With r2SCAN, we obtain for substitutional tantalum on an copper site in a-Cu50Zr50 (mean over sites) (remark: a learned potential made the glass) a μ(Ta) of 0 μB and a nearest-neighbor distance of Ta of 2.54 Å.